First-principles data

[HSE06] MoS2, sheet, two layers, turned 180°, S over S: calculated E_gap = 2.1 eV
[WC] zinc-blende GaP in F-43m: calculated E_gap = 1.5 eV; vs experiment: band gap = 2.26 eV (zinc blende, indirect)